periodic anatase TiO2/ZrO2 (001) heterostructure, 2 and 1 cation planes in turn, stress-free, space group C2/c by r2SCAN+rVV10 (remark: not checked against measurements) -> calculated band gap 2.8 eV
polar o-ZrO2 co-doped on the cation sublattice with Sc (12.5%) and W (6.25%), stress-free, one quasi-random Zr26Sc4W2O64 cell, uniform polarization reversal through the tetragonal structure by HSE06 on r2SCAN+rVV10 geometries -> calculated band gap (at the transition state) 4.0 eV